Relaxed structures from a DFT study of interstitial N at the Si core of the basal 30° Shockley partial in SiC (P63mc)

They can include metastable forms and reference structures, such as a clean host or a free molecule. Learned potentials proposed many of the starting structures, and made any amorphous part.

The defect in the dipole's cell (C448NSi448, charge +2, net moment 1 μB), relaxed in r2SCAN:
897
Lattice="19.1785 -20.1684 -0.681 18.2296 20.1684 0.7312 0 0 12.3107" pbc="T T T"
C 20.695 -0.311 0.027
Si 11.868 0.263 0.049
Si 17.141 0.311 0.04
C 15.395 -0.332 0.094
C 17.266 -17.958 0.173
Si 20.835 -17.333 0.187
C 20.885 -15.443 0.243
Si 19.105 -4.73 0.242
C 19.054 -2.834 0.172
C 24.44 -2.796 0.223
Si 15.492 -2.22 0.2
Si 20.813 -2.201 0.154
C 15.549 -15.435 0.267
Si 19.114 -14.808 0.251
C 13.803 -12.904 0.35
C 19.14 -12.914 0.286
C 24.5 -12.929 0.317
Si 15.586 -12.286 0.315
Si 20.926 -12.29 0.291
C 15.592 -10.404 0.321
C 20.932 -10.398 0.308
Si 17.371 -9.771 0.303
Si 22.714 -9.766 0.333
C 17.364 -7.879 0.291
C 22.707 -7.862 0.336
Si 15.584 -7.261 0.301
Si 20.919 -7.246 0.298
C 15.565 -5.376 0.277
C 20.9 -5.352 0.261
Si 13.783 -4.756 0.314
Si 24.475 -4.704 0.307
C 13.744 -2.864 0.279
Si 10.25 -2.319 0.337
Si 26.218 -2.162 0.267
C 10.258 -10.39 0.418
C 26.288 -10.409 0.395
Si 12.038 -9.772 0.369
C 12.034 -7.893 0.354
Si 10.254 -7.284 0.414
Si 26.285 -7.227 0.413
C 10.25 -5.414 0.42
C 26.282 -5.309 0.394
Si 28.072 -9.779 0.458
C 28.068 -7.863 0.486
Si 8.479 -4.784 0.493
Si 29.897 -4.713 0.548
C 8.487 -2.907 0.534
C 31.673 -5.353 0.596
C 29.934 -2.803 0.6
Si 4.998 -2.222 0.647
Si 8.665 0.246 0.591
C 3.218 -2.845 0.66
Si 31.753 -2.201 0.678
C 5.071 -0.328 0.745
C 31.862 -0.3 0.807
Si 3.324 0.311 0.771
Si 35.421 0.321 0.817
Si 30.141 0.358 0.859
C 3.423 2.201 0.868
Si 7.049 2.784 0.937
Si 33.743 2.848 0.936
C 8.846 2.112 0.989
C 30.2 2.244 0.991
C 7.088 4.682 0.996
Si 5.302 5.335 0.964
Si 32.02 5.38 1.046
Si 7.112 7.853 1.046
Si 28.491 2.975 1.108
C 28.482 4.82 1.138
Si 10.697 5.292 1.124
C 10.69 7.207 1.128
Si 26.707 5.442 1.22
C 26.708 7.307 1.219
Si 12.472 7.847 1.209
Si 28.487 7.911 1.157
C 12.465 9.75 1.219
Si 24.925 10.404 1.221
C 24.929 12.282 1.218
Si 12.474 12.914 1.249
C 24.981 2.276 1.288
C 12.496 4.681 1.26
C 23.174 4.766 1.316
Si 16.071 5.35 1.329
Si 21.391 5.385 1.34
C 16.05 7.246 1.284
C 21.38 7.272 1.307
Si 17.824 7.879 1.304
Si 23.147 7.907 1.278
C 17.817 9.767 1.291
C 23.148 9.781 1.26
Si 14.249 10.386 1.262
Si 19.594 10.403 1.289
C 14.254 12.289 1.281
C 19.603 12.294 1.296
Si 17.828 12.915 1.305
Si 23.158 12.911 1.265
C 17.852 14.805 1.335
C 23.174 14.792 1.297
Si 16.083 15.435 1.333
Si 21.41 15.432 1.333
Si 25.039 0.385 1.405
C 14.34 2.188 1.426
C 19.699 2.219 1.432
Si 12.522 2.783 1.356
Si 17.908 2.84 1.431
Si 23.2 2.887 1.363
C 17.861 4.728 1.359
C 16.131 17.333 1.389
Si 17.924 17.962 1.408
C 23.331 -0.286 1.539
Si 19.797 0.325 1.549
C 17.998 19.858 1.482
C 18.058 -0.322 1.587
Si 14.451 0.297 1.606
C 19.928 -17.96 1.71
Si 18.168 -17.328 1.724
C 16.398 -2.847 1.74
C 21.736 -2.818 1.717
Si 18.152 -2.211 1.699
Si 23.5 -2.177 1.72
C 12.664 -0.353 1.698
C 18.213 -15.44 1.782
Si 16.448 -14.803 1.808
Si 21.792 -14.816 1.793
C 16.469 -12.913 1.845
C 21.818 -12.917 1.828
Si 18.253 -12.289 1.829
C 18.26 -10.401 1.84
Si 20.04 -9.767 1.844
C 14.696 -7.881 1.848
C 20.033 -7.869 1.837
Si 18.249 -7.252 1.825
C 18.229 -5.363 1.792
C 23.587 -5.33 1.848
Si 16.443 -4.74 1.799
Si 21.784 -4.717 1.795
Si 12.829 -2.235 1.81
Si 12.925 -12.271 1.901
Si 23.606 -12.297 1.854
C 12.927 -10.398 1.899
C 23.61 -10.397 1.878
Si 14.704 -9.77 1.863
Si 25.394 -9.767 1.925
C 25.39 -7.85 1.941
Si 12.914 -7.265 1.882
Si 23.6 -7.233 1.88
C 12.896 -5.38 1.868
Si 11.114 -4.758 1.943
Si 27.191 -4.669 1.939
C 27.201 -2.725 1.877
Si 9.365 -9.771 1.967
C 9.363 -7.899 1.958
Si 7.59 -7.274 2.018
Si 28.968 -7.236 2.041
C 7.598 -5.401 2.042
C 11.068 -2.833 1.951
C 28.976 -5.323 2.059
Si 5.839 -4.749 2.102
Si 7.665 -2.26 2.115
Si 29.036 -2.181 2.133
Si 32.585 -4.73 2.155
C 5.875 -2.857 2.16
C 32.631 -2.828 2.214
Si 2.348 -2.209 2.21
C 7.825 -0.369 2.194
Si 34.436 -2.205 2.253
C 2.416 -0.314 2.287
C 34.52 -0.308 2.343
Si 0.665 0.318 2.305
Si 6.024 0.286 2.274
C 29.216 -0.281 2.382
Si 32.775 0.331 2.365
Si 27.59 0.562 2.422
C 6.123 2.173 2.443
Si 4.343 2.818 2.426
C 32.846 2.219 2.468
Si 31.107 2.875 2.529
C 4.393 4.711 2.485
Si 9.779 2.724 2.62
C 9.79 4.642 2.627
C 31.123 4.753 2.59
Si 8 5.305 2.56
C 8.008 7.217 2.589
C 27.599 2.372 2.67
Si 29.373 5.427 2.667
C 29.374 7.295 2.688
Si 9.793 7.842 2.657
C 9.788 9.751 2.686
Si 11.57 10.385 2.749
Si 25.827 2.974 2.781
C 25.825 4.822 2.773
Si 13.392 5.326 2.801
Si 24.041 5.42 2.835
C 13.375 7.228 2.762
C 18.717 7.259 2.849
C 24.039 7.294 2.814
Si 15.152 7.864 2.812
Si 20.487 7.894 2.843
Si 25.814 7.913 2.768
C 15.144 9.758 2.807
C 20.484 9.775 2.826
C 25.815 9.78 2.752
Si 16.924 10.394 2.828
Si 22.26 10.408 2.805
C 11.571 12.297 2.774
C 16.932 12.291 2.84
C 22.267 12.293 2.807
Si 15.154 12.911 2.829
Si 20.495 12.917 2.835
C 26.003 -0.225 2.879
C 11.606 2.133 2.898
C 22.344 2.244 2.925
C 15.189 4.712 2.869
C 20.52 4.744 2.893
Si 18.736 5.367 2.89
C 15.178 14.806 2.858
C 20.516 14.802 2.866
Si 18.75 15.435 2.883
C 18.793 17.33 2.938
C 17.036 2.206 2.981
Si 15.235 2.823 2.954
Si 20.559 2.859 2.953
C 15.406 -0.335 3.139
C 20.702 -0.308 3.111
Si 17.148 0.312 3.099
Si 22.429 0.352 3.057
Si 20.824 -2.197 3.237
C 17.267 -17.959 3.253
Si 20.836 -17.334 3.263
C 15.55 -15.436 3.345
C 20.886 -15.443 3.32
Si 19.114 -14.809 3.327
C 20.904 -5.347 3.342
Si 19.108 -4.728 3.322
C 13.745 -2.868 3.336
C 19.061 -2.831 3.255
C 24.458 -2.775 3.297
Si 15.493 -2.223 3.265
Si 26.228 -2.098 3.345
Si 11.791 0.253 3.298
C 13.804 -12.904 3.428
C 19.14 -12.914 3.363
C 24.499 -12.926 3.394
Si 15.587 -12.286 3.392
Si 20.926 -12.29 3.368
C 15.593 -10.404 3.396
C 20.933 -10.397 3.385
Si 12.037 -9.773 3.446
Si 17.371 -9.771 3.38
Si 22.715 -9.764 3.411
C 12.034 -7.894 3.431
C 17.364 -7.879 3.367
C 22.709 -7.859 3.413
Si 15.584 -7.261 3.379
Si 20.921 -7.242 3.377
C 15.566 -5.376 3.352
Si 13.784 -4.758 3.386
Si 24.486 -4.687 3.385
C 10.256 -10.391 3.498
C 26.289 -10.407 3.471
Si 28.072 -9.777 3.535
Si 10.254 -7.285 3.482
Si 26.288 -7.219 3.489
C 10.249 -5.417 3.49
C 26.289 -5.296 3.47
C 28.069 -7.859 3.563
Si 8.477 -4.79 3.582
Si 29.898 -4.713 3.625
C 8.475 -2.918 3.644
Si 10.229 -2.317 3.598
C 31.673 -5.352 3.673
C 3.219 -2.844 3.732
C 29.935 -2.802 3.678
Si 4.999 -2.222 3.716
Si 31.755 -2.198 3.756
C 5.08 -0.328 3.788
Si 3.328 0.311 3.828
Si 8.593 0.26 3.84
C 31.867 -0.297 3.885
Si 35.424 0.32 3.898
Si 30.147 0.37 3.93
C 3.425 2.201 3.943
Si 7.035 2.8 4.022
Si 33.745 2.848 4.016
Si 5.299 5.34 4.042
C 8.811 2.136 4.085
C 30.209 2.248 4.068
C 7.08 4.692 4.075
Si 32.022 5.38 4.126
Si 7.111 7.854 4.123
C 10.218 -0.508 4.161
Si 28.498 2.96 4.183
C 28.48 4.809 4.22
Si 10.698 5.292 4.198
C 10.69 7.208 4.203
Si 28.485 7.91 4.239
Si 25.04 0.508 4.302
C 24.967 2.347 4.326
C 12.502 4.685 4.332
Si 26.703 5.425 4.305
C 26.706 7.295 4.302
Si 12.472 7.847 4.285
C 12.465 9.75 4.296
C 23.148 9.78 4.339
Si 14.249 10.386 4.34
Si 24.925 10.405 4.299
C 24.929 12.283 4.295
Si 12.474 12.915 4.327
Si 23.158 12.912 4.341
Si 12.535 2.793 4.428
Si 23.191 2.915 4.431
C 17.861 4.727 4.438
C 23.167 4.783 4.392
Si 16.071 5.348 4.407
Si 21.388 5.393 4.418
C 16.05 7.245 4.362
C 21.378 7.277 4.384
Si 17.823 7.878 4.382
Si 23.148 7.906 4.358
C 17.817 9.767 4.369
Si 19.594 10.403 4.368
C 14.254 12.289 4.358
C 19.603 12.294 4.374
Si 17.828 12.915 4.383
C 17.852 14.805 4.413
C 23.174 14.793 4.37
Si 16.083 15.435 4.411
Si 21.41 15.432 4.408
C 14.356 2.19 4.498
C 19.701 2.219 4.511
Si 17.908 2.838 4.51
C 16.13 17.332 4.467
Si 17.924 17.962 4.487
C 23.393 -0.262 4.613
Si 19.798 0.326 4.631
C 17.998 19.858 4.564
C 18.048 -0.319 4.668
Si 14.536 0.297 4.668
C 19.931 -17.962 4.788
Si 18.17 -17.33 4.803
C 16.389 -2.842 4.818
C 21.766 -2.804 4.799
Si 18.148 -2.208 4.777
Si 23.545 -2.159 4.803
C 12.848 -0.368 4.755
C 18.214 -15.441 4.86
Si 16.449 -14.804 4.887
Si 21.789 -14.812 4.871
C 16.469 -12.913 4.923
C 21.816 -12.914 4.905
Si 18.253 -12.289 4.907
Si 23.606 -12.297 4.931
C 18.26 -10.401 4.918
Si 14.708 -9.776 4.941
Si 20.04 -9.768 4.921
C 14.706 -7.895 4.926
C 20.032 -7.87 4.913
Si 18.247 -7.252 4.902
C 12.929 -5.42 4.946
C 18.227 -5.362 4.869
C 23.596 -5.325 4.923
Si 16.438 -4.737 4.877
Si 21.795 -4.709 4.874
Si 12.875 -2.262 4.884
Si 12.925 -12.272 4.979
C 12.928 -10.399 4.977
C 23.61 -10.397 4.955
Si 9.365 -9.769 5.046
Si 25.395 -9.767 5.001
C 9.365 -7.892 5.037
C 25.391 -7.851 5.015
Si 12.931 -7.286 4.96
Si 23.603 -7.23 4.956
Si 11.155 -4.838 5.017
Si 27.198 -4.668 5.021
C 11.169 -3.009 5.021
C 27.207 -2.716 4.985
Si 7.588 -7.276 5.097
Si 28.969 -7.239 5.119
C 7.59 -5.406 5.123
C 28.979 -5.326 5.136
Si 5.829 -4.755 5.18
Si 32.585 -4.731 5.233
C 5.843 -2.87 5.239
Si 7.602 -2.252 5.197
Si 29.04 -2.181 5.214
C 32.631 -2.829 5.292
Si 2.355 -2.209 5.288
Si 34.435 -2.206 5.332
C 7.613 -0.359 5.294
C 2.435 -0.314 5.363
C 29.246 -0.276 5.44
C 34.519 -0.309 5.422
N 26.219 -0.082 5.35
Si 0.674 0.317 5.383
Si 5.927 0.302 5.365
Si 32.775 0.33 5.445
C 6.099 2.187 5.523
C 32.847 2.217 5.548
Si 4.332 2.83 5.506
Si 31.11 2.872 5.611
C 4.386 4.719 5.563
Si 8.002 5.306 5.637
Si 27.705 0.579 5.717
Si 9.798 2.737 5.687
C 9.796 4.649 5.703
C 31.124 4.751 5.669
Si 29.373 5.422 5.747
C 8.008 7.218 5.666
Si 9.793 7.841 5.734
C 27.615 2.375 5.758
C 13.373 7.226 5.841
C 29.374 7.291 5.766
Si 25.814 7.911 5.847
C 9.788 9.75 5.762
C 25.816 9.78 5.83
Si 11.571 10.384 5.826
C 10.243 -0.517 5.9
Si 25.819 2.909 5.879
C 25.819 4.779 5.866
Si 13.39 5.322 5.882
Si 24.043 5.407 5.917
C 18.719 7.258 5.927
C 24.042 7.286 5.894
Si 15.151 7.863 5.889
Si 20.487 7.893 5.922
C 15.143 9.757 5.884
C 20.484 9.775 5.905
Si 16.924 10.394 5.905
Si 22.26 10.408 5.883
C 11.572 12.295 5.852
C 16.932 12.291 5.917
C 22.268 12.294 5.885
Si 15.154 12.911 5.906
Si 20.495 12.917 5.913
C 15.178 14.806 5.936
C 20.518 14.803 5.943
C 11.637 2.152 5.958
C 22.36 2.246 6.002
Si 15.232 2.822 6.034
Si 20.568 2.857 6.032
C 15.188 4.712 5.95
C 20.524 4.742 5.97
Si 18.738 5.365 5.968
Si 18.751 15.436 5.961
C 18.796 17.331 6.016
Si 22.472 0.359 6.135
C 17.034 2.206 6.062
C 15.398 -0.331 6.249
C 20.728 -0.303 6.184
Si 11.867 0.263 6.205
Si 17.145 0.312 6.196
C 17.268 -17.959 6.331
Si 20.835 -17.333 6.343
C 19.065 -2.83 6.326
Si 20.829 -2.195 6.309
C 15.55 -15.436 6.424
C 20.885 -15.443 6.398
Si 19.114 -14.809 6.406
C 19.14 -12.914 6.441
Si 20.926 -12.29 6.446
C 17.364 -7.879 6.445
C 15.565 -5.376 6.432
C 20.904 -5.35 6.413
Si 19.11 -4.727 6.396
C 13.745 -2.864 6.434
C 24.491 -2.768 6.394
Si 15.493 -2.219 6.355
C 13.804 -12.905 6.507
C 24.501 -12.929 6.471
Si 15.587 -12.286 6.471
C 15.592 -10.404 6.477
C 20.933 -10.398 6.462
C 26.289 -10.409 6.548
Si 12.037 -9.774 6.525
Si 17.37 -9.771 6.458
Si 22.715 -9.765 6.487
C 12.033 -7.894 6.51
C 22.709 -7.86 6.487
Si 15.583 -7.26 6.456
Si 20.921 -7.244 6.451
Si 13.783 -4.756 6.469
Si 24.492 -4.695 6.464
Si 10.25 -2.319 6.492
C 10.256 -10.394 6.575
Si 28.073 -9.781 6.612
C 28.072 -7.865 6.641
Si 10.253 -7.284 6.569
Si 26.289 -7.229 6.566
C 10.25 -5.415 6.575
C 26.294 -5.311 6.553
Si 8.479 -4.784 6.649
Si 26.331 -2.256 6.58
Si 29.898 -4.722 6.705
C 8.486 -2.908 6.689
Si 8.665 0.246 6.746
C 31.675 -5.356 6.752
C 3.218 -2.845 6.816
C 29.937 -2.811 6.759
Si 4.998 -2.222 6.802
Si 31.757 -2.205 6.838
C 26.324 -0.375 6.764
C 5.071 -0.329 6.9
Si 3.324 0.311 6.927
C 31.873 -0.305 6.97
Si 35.421 0.32 6.977
Si 30.159 0.354 7.026
C 3.423 2.201 7.024
C 8.846 2.112 7.144
Si 7.049 2.784 7.092
Si 33.745 2.847 7.096
Si 5.302 5.335 7.118
C 30.211 2.24 7.151
C 7.088 4.682 7.151
Si 32.022 5.378 7.205
Si 7.112 7.853 7.2
Si 28.501 2.966 7.276
C 28.484 4.81 7.302
Si 10.696 5.292 7.279
C 10.69 7.207 7.282
Si 28.485 7.906 7.316
C 12.496 4.681 7.416
Si 26.703 5.419 7.382
C 16.051 7.245 7.44
C 26.706 7.291 7.377
Si 12.472 7.846 7.363
Si 23.149 7.902 7.435
C 12.466 9.748 7.373
C 17.817 9.766 7.446
C 23.148 9.778 7.416
Si 14.249 10.385 7.417
Si 19.594 10.402 7.445
Si 24.924 10.403 7.377
C 14.255 12.288 7.436
C 24.928 12.281 7.374
Si 12.476 12.912 7.405
Si 23.158 12.911 7.421
C 24.978 2.236 7.465
Si 12.522 2.783 7.511
Si 23.203 2.877 7.527
C 17.863 4.727 7.515
C 23.177 4.757 7.474
Si 16.072 5.349 7.485
Si 21.394 5.381 7.497
C 21.382 7.268 7.462
Si 17.824 7.878 7.46
C 19.603 12.294 7.452
Si 17.828 12.914 7.461
C 17.852 14.805 7.49
C 23.174 14.792 7.452
Si 16.083 15.434 7.489
Si 21.41 15.432 7.488
C 16.129 17.332 7.545
C 14.34 2.188 7.581
C 19.706 2.219 7.587
Si 17.912 2.839 7.586
Si 17.923 17.962 7.564
C 17.998 19.858 7.64
C 18.066 -0.321 7.74
C 23.345 -0.305 7.726
Si 19.809 0.325 7.703
Si 14.451 0.297 7.76
Si 25.033 0.37 7.819
C 19.928 -17.961 7.866
Si 18.169 -17.329 7.881
C 18.214 -15.441 7.938
Si 21.792 -14.817 7.948
C 18.23 -5.364 7.945
Si 21.786 -4.722 7.949
C 16.399 -2.846 7.893
C 21.743 -2.823 7.873
Si 18.154 -2.21 7.852
Si 23.512 -2.196 7.886
C 12.664 -0.353 7.852
Si 16.449 -14.804 7.965
C 16.47 -12.914 8
C 21.817 -12.917 7.983
Si 18.253 -12.289 7.985
Si 23.606 -12.298 8.008
C 18.26 -10.401 7.995
C 23.609 -10.399 8.031
Si 14.703 -9.771 8.019
Si 20.04 -9.768 7.998
C 14.695 -7.882 8.003
C 20.033 -7.87 7.99
Si 12.914 -7.266 8.037
Si 18.249 -7.253 7.978
Si 23.601 -7.237 8.031
C 12.896 -5.381 8.023
C 23.59 -5.334 7.996
Si 16.443 -4.739 7.953
Si 12.829 -2.235 7.965
Si 12.925 -12.274 8.057
C 12.927 -10.4 8.055
Si 9.363 -9.773 8.123
Si 25.394 -9.771 8.079
C 9.362 -7.9 8.113
C 25.39 -7.858 8.093
Si 11.114 -4.758 8.098
Si 27.209 -4.735 8.128
C 11.068 -2.833 8.106
C 27.244 -2.845 8.119
Si 7.589 -7.274 8.173
Si 28.977 -7.254 8.198
C 7.598 -5.401 8.197
C 28.994 -5.352 8.22
Si 5.839 -4.749 8.257
Si 32.586 -4.733 8.313
C 5.875 -2.857 8.315
Si 7.665 -2.26 8.27
Si 29.047 -2.21 8.303
C 7.825 -0.369 8.349
C 32.631 -2.831 8.374
Si 2.348 -2.209 8.365
Si 34.435 -2.207 8.412
C 2.416 -0.314 8.443
Si 6.024 0.286 8.43
C 29.179 -0.296 8.505
C 34.516 -0.31 8.504
Si 0.666 0.318 8.462
Si 32.768 0.327 8.531
Si 27.522 0.464 8.559
C 6.123 2.173 8.598
C 32.846 2.216 8.629
Si 4.343 2.818 8.581
C 4.393 4.711 8.64
Si 31.106 2.868 8.692
C 31.124 4.748 8.748
Si 8 5.304 8.715
C 8.007 7.217 8.744
C 27.586 2.296 8.792
Si 9.779 2.724 8.775
C 9.79 4.642 8.782
Si 29.371 5.418 8.828
C 29.374 7.289 8.845
Si 9.793 7.841 8.812
C 9.789 9.748 8.84
C 25.822 4.786 8.941
C 13.374 7.227 8.917
Si 25.814 7.907 8.923
C 25.815 9.776 8.906
Si 11.573 10.379 8.904
C 11.578 12.286 8.931
Si 25.83 2.925 8.964
C 15.189 4.712 9.024
C 20.524 4.739 9.049
Si 13.392 5.326 8.956
Si 18.738 5.364 9.046
Si 24.044 5.404 8.995
C 18.719 7.257 9.005
C 24.042 7.283 8.971
Si 15.152 7.863 8.967
Si 20.489 7.889 8.999
C 15.144 9.757 8.962
C 20.484 9.773 8.982
Si 16.924 10.393 8.983
Si 22.259 10.406 8.96
C 16.932 12.29 8.995
C 22.267 12.292 8.962
Si 15.155 12.91 8.984
Si 20.495 12.916 8.991
C 15.179 14.805 9.014
C 20.516 14.802 9.021
Si 18.75 15.435 9.038
C 11.606 2.133 9.053
C 17.036 2.206 9.134
C 22.351 2.231 9.09
Si 15.235 2.823 9.108
Si 20.565 2.853 9.113
C 18.793 17.329 9.093
Si 22.432 0.339 9.238
C 15.405 -0.336 9.292
C 20.7 -0.313 9.27
C 26.049 -0.286 9.339
Si 17.148 0.311 9.251
C 17.268 -17.959 9.409
Si 20.837 -17.334 9.418
C 19.056 -2.834 9.407
Si 15.493 -2.223 9.419
Si 20.816 -2.203 9.389
C 15.551 -15.436 9.501
C 20.886 -15.443 9.476
Si 19.115 -14.809 9.483
C 19.14 -12.914 9.518
C 24.498 -12.927 9.549
Si 15.587 -12.286 9.547
Si 20.926 -12.291 9.523
C 20.932 -10.398 9.54
Si 17.371 -9.771 9.535
C 17.364 -7.879 9.521
Si 15.584 -7.261 9.533
Si 20.92 -7.247 9.529
C 15.566 -5.377 9.506
C 20.901 -5.354 9.493
Si 13.784 -4.758 9.541
Si 19.106 -4.731 9.475
Si 24.479 -4.714 9.543
C 13.745 -2.868 9.49
C 24.451 -2.806 9.463
Si 26.238 -2.184 9.538
Si 11.791 0.253 9.453
C 13.806 -12.905 9.583
C 15.593 -10.404 9.551
C 26.288 -10.41 9.627
Si 12.037 -9.773 9.601
Si 22.715 -9.768 9.565
C 12.034 -7.894 9.587
C 22.709 -7.863 9.566
Si 10.254 -7.285 9.637
C 10.249 -5.417 9.646
C 26.28 -5.34 9.638
C 10.256 -10.392 9.652
Si 28.073 -9.784 9.691
C 28.07 -7.87 9.72
Si 26.284 -7.244 9.651
Si 8.477 -4.79 9.737
C 31.676 -5.357 9.831
Si 29.901 -4.722 9.786
C 8.475 -2.918 9.8
C 29.941 -2.809 9.846
Si 10.23 -2.317 9.753
C 3.219 -2.844 9.887
Si 5 -2.222 9.871
Si 31.752 -2.201 9.917
C 5.08 -0.328 9.944
C 31.832 -0.299 10.044
Si 3.328 0.311 9.984
Si 8.593 0.26 9.996
Si 35.422 0.32 10.055
Si 30.089 0.357 10.089
C 3.426 2.2 10.098
C 8.811 2.136 10.241
C 30.195 2.234 10.222
Si 7.035 2.8 10.177
Si 33.745 2.847 10.173
C 7.08 4.692 10.231
Si 5.299 5.339 10.197
C 10.218 -0.508 10.316
Si 28.472 2.911 10.33
Si 32.023 5.378 10.281
Si 7.111 7.852 10.278
C 28.472 4.779 10.367
Si 10.698 5.292 10.353
C 10.69 7.207 10.359
Si 12.472 7.845 10.441
Si 28.485 7.91 10.392
C 24.929 12.282 10.45
C 24.989 2.263 10.541
C 12.502 4.685 10.487
Si 26.705 5.421 10.457
C 16.05 7.244 10.518
C 21.382 7.269 10.54
C 26.708 7.293 10.453
Si 17.824 7.877 10.537
Si 23.149 7.904 10.512
C 12.466 9.747 10.453
C 17.817 9.766 10.524
C 23.148 9.779 10.493
Si 14.249 10.384 10.495
Si 19.594 10.402 10.523
Si 24.924 10.404 10.453
C 14.255 12.287 10.514
C 19.603 12.293 10.529
Si 12.477 12.911 10.483
Si 17.828 12.914 10.539
Si 23.158 12.912 10.496
C 23.174 14.793 10.525
Si 12.535 2.793 10.583
Si 23.206 2.877 10.604
C 17.861 4.726 10.593
C 23.177 4.758 10.551
Si 16.07 5.348 10.562
Si 21.394 5.381 10.574
C 17.853 14.804 10.569
Si 16.084 15.434 10.567
Si 21.41 15.432 10.563
C 16.131 17.331 10.624
Si 17.924 17.962 10.642
Si 25.092 0.381 10.745
C 14.356 2.189 10.653
C 19.697 2.216 10.666
Si 17.906 2.837 10.664
C 17.998 19.857 10.72
C 18.038 -0.321 10.82
C 23.362 -0.292 10.791
Si 14.536 0.296 10.822
Si 19.785 0.322 10.784
C 19.932 -17.961 10.943
C 21.737 -2.821 10.949
Si 18.142 -2.21 10.931
C 12.848 -0.369 10.909
Si 18.17 -17.329 10.957
C 18.214 -15.44 11.015
Si 16.449 -14.803 11.042
Si 21.789 -14.813 11.027
C 18.225 -5.364 11.024
Si 16.437 -4.739 11.032
Si 21.784 -4.722 11.028
C 16.385 -2.844 10.973
Si 12.875 -2.262 11.039
Si 23.503 -2.186 10.956
C 16.47 -12.912 11.078
C 21.815 -12.915 11.061
Si 12.924 -12.273 11.132
Si 18.253 -12.289 11.062
Si 23.605 -12.299 11.087
C 12.927 -10.399 11.132
C 18.259 -10.401 11.073
C 23.608 -10.4 11.111
Si 14.708 -9.776 11.096
Si 20.039 -9.769 11.076
C 14.707 -7.895 11.081
C 20.032 -7.871 11.069
Si 12.931 -7.285 11.115
Si 18.247 -7.253 11.057
Si 23.599 -7.24 11.112
C 12.93 -5.419 11.1
C 23.584 -5.34 11.078
C 27.199 -2.757 11.122
Si 9.365 -9.767 11.2
Si 25.393 -9.773 11.16
C 9.366 -7.891 11.191
C 25.387 -7.862 11.177
Si 11.155 -4.838 11.172
Si 27.19 -4.692 11.177
C 11.169 -3.009 11.176
Si 7.588 -7.276 11.252
Si 28.969 -7.243 11.275
C 7.59 -5.405 11.278
C 28.978 -5.332 11.294
Si 5.829 -4.755 11.335
Si 32.587 -4.731 11.389
C 5.843 -2.87 11.395
C 32.634 -2.829 11.448
Si 7.602 -2.252 11.352
Si 2.355 -2.209 11.443
Si 29.023 -2.182 11.373
C 7.614 -0.359 11.449
Si 34.435 -2.205 11.487
C 2.435 -0.314 11.518
Si 0.676 0.317 11.538
Si 5.928 0.302 11.521
C 29.154 -0.273 11.606
C 34.512 -0.308 11.575
Si 32.762 0.33 11.594
C 6.099 2.187 11.678
C 32.841 2.218 11.701
Si 4.333 2.83 11.661
C 4.386 4.719 11.719
Si 9.798 2.737 11.843
Si 31.099 2.868 11.76
C 31.122 4.748 11.821
Si 8.002 5.305 11.793
C 8.008 7.217 11.822
C 27.584 2.357 11.903
C 9.796 4.649 11.859
Si 29.369 5.415 11.891
C 29.373 7.287 11.915
Si 9.793 7.84 11.89
C 9.788 9.747 11.919
Si 25.821 2.949 12.041
C 25.821 4.805 12.018
Si 13.39 5.322 12.038
C 13.373 7.225 11.997
C 24.041 7.29 12.048
Si 15.151 7.863 12.045
Si 25.814 7.914 11.998
C 15.143 9.757 12.04
C 25.816 9.782 11.983
Si 11.571 10.382 11.982
Si 22.26 10.408 12.037
C 11.572 12.293 12.008
C 22.268 12.294 12.039
C 10.244 -0.517 12.055
Si 27.601 0.548 12.118
C 11.637 2.152 12.113
C 15.187 4.711 12.105
C 20.522 4.74 12.125
Si 18.737 5.365 12.123
Si 24.042 5.413 12.071
C 18.719 7.257 12.082
Si 20.488 7.891 12.076
C 20.485 9.774 12.059
Si 16.924 10.393 12.061
C 16.932 12.29 12.073
Si 15.155 12.91 12.062
Si 20.495 12.917 12.068
C 15.179 14.805 12.092
C 20.518 14.803 12.099
Si 18.751 15.436 12.116
C 17.032 2.206 12.217
C 22.347 2.235 12.162
Si 15.23 2.822 12.189
Si 20.562 2.855 12.187
C 18.797 17.331 12.171
C 25.987 -0.282 12.27
Si 22.428 0.342 12.292
